Calculations on ordered Sn0.5Si0.5S2 [#216] with PBE yield a near-Fermi-level density of states (DOS, window half-width ≈ 0.2 eV) of 1.112 states/eV per atom.
With RPBE, we obtain for TiTa3NbC5 [#160] (uniaxial strain ε = -3% along [0001]) a near-Fermi-level density of states (DOS, window half-width ≈ 0.2 eV) of 0.279 states/eV per atom.
With r2SCAN, we obtain for Ba2LaSbO6 [#148] an average electron effective mass of 0.66 m_0.
With PET-OMat-S (machine-learned potential), we obtain for lithium nitridoferrate(III) [#72] a mean atomic volume of 9 Å³ per atom.